DFT results

At the one-shot HSE06 on r2SCAN+rVV10 orbitals and geometries level, a free-standing (100) film of 4 cation layers cut from rock salt (Fm-3m) ZnO (bare) (remark: not checked against measurements) shows a surface energy γ (mean of both faces) of 0.66 J m⁻², an energy above the bulk wurtzite phase (P63mc) of 443.6 meV per cation and an energy of the crystal that it was cut from relative to the bulk wurtzite (P63mc) phase of 256.7 meV per cation.

According to ωB97M-V/C-PCM//B3LYP-D4, the aqueous cleavage of the Si-Si bond of SiF2-Si on an edge of a ten-atom cage cut from silicon and capped with H, as on a (100) face (a cluster model of silicon) by HF (3 further explicit waters, etchant at 1 mol/L, associative path) (remark: this method missed its lab check; the change with temperature is unreliable; B3LYP-D4 and ωB97M-V disagree, so the saddle may be misplaced) has a log10 of the pseudo-first-order Eyring rate constant per bond in s⁻¹ at 80 °C and 1 mol/L etchant of 0.5.

At the r²SCAN level, Hf2Pd2In [P4/mbm] (remark: not checked against measurements; the lattice has imaginary phonons at 295 K in one or more functionals) shows a Hf s contribution to the projected density of states at the Fermi level of 4 %, a Hf p contribution to the projected density of states at the Fermi level of 3 %, a Hf d-orbital share of the PDOS at E_F of 59 %, a Pd s contribution to the projected density of states at the Fermi level of 2 %, a Pd p contribution to the projected density of states at the Fermi level of 5 % and a Pd d-orbital share of the PDOS at E_F of 14 %.

According to detailed balance with unit sticking on optB88-vdW//rev-vdW-DF2, AlH2I adsorbed on CoAl(110) exposing both Al and Co atoms (remark: the same calculation in rev-vdW-DF2 missed its lab check on binding energies; some starts fell apart, so it may be short-lived) has a common logarithm of the desorption rate coefficient k_des in s⁻¹ at 200 °C of -19.6, a common logarithm of the desorption rate coefficient k_des in s⁻¹ at 300 °C of -13.4 and a common logarithm of the desorption rate coefficient k_des in s⁻¹ at 400 °C of -9.1.

At the PBEsol on HSE06 geometries level, Y on Si's site in diamond cubic Si [Fd-3m] (charge 0, spin 1/2, about C1 symmetry, nucleus: Si with 4 Si at 2.35 to 2.36 Å, 5.32 Å from the atom with the most spin) (remark: sensitive to the k-mesh; the isotropic part lacks core polarization) shows an isotropic HFCC of ²⁹Si of -20.3 MHz and an anisotropic part b of the silicon-29 hyperfine interaction (where A∥ = a + 2b) of -1.85 MHz.

According to PBE0-D3(BJ) on r2SCAN+rVV10 geometries, the reaction Si-O + H2 → Si-H + H-O of one molecule with one Si-O bond in porous low-k organosilicate glass (SiCOH) with two methyl groups per three Si atoms (simulated as Si27C18O45H54) (one representative site, d(Si–O) = 1.62 Å, ∠Si–O–Si = 139°, attacked Si bound to 3 O + 1 C, leaving O to 2 Si) (remark: the same calculation in r2SCAN+rVV10 missed its lab check on reaction energies; the glass is a bond-switching model) has an E(product) − E(empty glass) − E(free molecule) of 1.17 eV.

At the rev-vdW-DF2//r2SCAN+rVV10 level, the reaction Ru(chd)(CO)3 → Ru(chd)(CO)2* + CO (neutral ligand's displacement; chd = 1,3-cyclohexadiene) on hydroxyl-terminated α-Al2O3(0001), 15.3 bridging OH per nm² (A = 1.37 nm² per surface cell) (remark: not checked against measurements) shows a binding energy before reaction (negative if bound) of -0.64 eV, an energy of reaction between isolated reactants and isolated products of 1.37 eV, a reaction energy from separated reactants to separated products, best site found of 0.70 eV, an energy change from separated reactants to products still adsorbed on the surface of 1.13 eV and an energy of desorption of the gaseous product of 0.23 eV.

At the r²SCAN level, a Ga atom (bonded to 4 O; 2.91 Å from the defect) at an O vacancy holding one H (charge -1; as H on metal; the missing O was bonded to 1 In, 2 Ga and 1 Zn; nearest metals Ga at 1.9 Å, Ga at 2.2 Å, In at 2.3 Å, Ga at 2.9 Å and Zn at 3.0 Å) in low-density amorphous InGaZnO4 (4.75 g/cm³) (remark: not checked against measurements; a learned potential made the glass; metals trap two of the electrons, and in HSE06 such forms are almost never as stable as charge +1; without the cell's charged background, about 0.2 eV higher per unit of positive charge; with the core hole its sign may differ) shows an initial-state chemical shift of the Ga 1s binding energy from its mean in the defect-free film of -0.44 eV and an initial-state Ga 1s core-level binding energy shift relative to the same atom in the defect-free structure of -0.10 eV.

At the RPBE//r2SCAN+rVV10 level, the reaction N-H* + N-AlMeCl* → (N)2AlCl* + CH4 (later ligand exchange; following N-H* + AlMe2Cl → N-AlMeCl* + CH4; the grafted Al is bonded to one N and one NH2 of the surface) on NH2- and H-covered AlN(10-10), each outermost Al bearing one NH2 and each outermost N one H (A = 0.93 nm² per surface cell) (remark: r2SCAN+rVV10 missed its lab check on barriers; may be largely strain) shows an activation energy of 1.50 eV and a reverse reaction barrier relative to the adsorbed product state of 1.46 eV.

At the r2SCAN + T-matrix and Boltzmann transport level, S on As's site in zinc-blende GaAs [F-43m] (charge +1, no free-carrier scattering, 1e20 defects/cm³) (remark: this method missed its lab check on dopants that give free carriers) shows a κ_lat at room temperature with the defects modeled as pure mass disorder of 38.7 W m-1 K-1.

According to a collision-limit estimate on ωB97M-V//PBE0-D3(BJ) with Lindemann falloff, the gas-phase reaction RhCl(PF3)2 → Rh(PF3)2 + Cl (remark: not checked against measurements) has a log10(k_max / s⁻¹) at 300 °C in 100 Pa N2, with k_max an upper bound on the rate constant of -14.7.

According to GGA-PBEsol, polar orthorhombic (space group No. 29) HfO2 with Y on 6.25% of cation sites, compensating V_O on 1.56% and uncompensated V_O on 3.12% of O sites (zero stress, one Hf30Y2O61 SQS supercell, coherent switching, oxygen moving across the cation planes, Pbcm pathway) (remark: not checked against measurements; an electronic state is unsure) has a ΔE_sw (switching barrier) of 156.3 meV per formula unit, an energy of the polarization-reversed state with respect to the starting state, for a fixed dopant arrangement of 17.7 meV per formula unit and a ½ΔP on switching, c-axis component of 66.0 μC cm⁻².